crystal & space group & case & functional & result \\
\hline
Lu3Al2F15 & R-3c & - & DFT-r2SCAN & total (electronic + ionic) dielectric constant 6 \\
ZrI & #166 & - & r²SCAN+rVV10 & formation energy -0.7 eV per atom \\
ErSc3O6 & Cc & - & DFT-PBEsol & ion-clamped dielectric constant 4.50; minimum optical phonon frequency at q = 0 107 cm^-1; maximum zone-center phonon frequency with LO-TO splitting 685 cm^-1; average polar-mode frequency ⟨ω⟩ 325 cm^-1 \\
Rb$_3$TaO$_4$ & #62 & gap: HSE06, wavelength: 420, thickness: 500 & r²SCAN+rVV10 with independent particles and HSE06's gap & variation of the optical absorption onset with polarisation 0.21 eV; linear absorption coefficient at a wavelength of 420 nm 0.00 per μm; maximum theoretical power conversion efficiency (PCE) of a solar absorber layer 500 nm thick 0.0 %; high-frequency dielectric constant ε$_∞$ in the independent-particle approximation 2.77; Abbe number 48.6 \\